BAs (P63/mmc) was studied in r2SCAN+SOC, where its computed band gap equals 0.00 eV. As measured, BAs (zincblende, F-43m) has a band gap of 1.82 eV.